{"compound": "In dangling bond (back-bonded to two As and one O) near the HfO2/In-terminated InAs(001) interface", "system": "0.3 Å into the InAs from interface 1, the upper cation-terminated (001) face of InAs against HfO2, total charge 0, reaction: among the atoms of In• + HF, a step that breaks As-In and F-H and forms As-H", "method": "r2SCAN", "remark": "one path at one site in one model; not checked against measurements", "initial-state energy, EIS, with the lone neutral dangling bond and HF in the gas phase as the energy zero [eV]": -0.18, "energy of the final state with respect to the neutral dangling bond plus free HF [eV]": -0.58}